{"formula": "rhombohedral In₂CeTlBr₆", "sg": "R3, #146", "xc": "HSE06", "calculated band gap [eV]": 3.9}
{"formula": "Sr3LaZnRuO8", "sg": "Amm2", "xc": "HSE06", "calculated band gap [eV]": 2.5}
{"formula": "monoclinic Mn₄LaCa₃O₁₂", "sg": "Pm, #6", "xc": "HSE06", "calculated band gap [eV]": 0.0}
{"formula": "monoclinic YSeO₃F", "sg": "P2₁/c, #14", "xc": "HSE06", "calculated band gap [eV]": 5.8}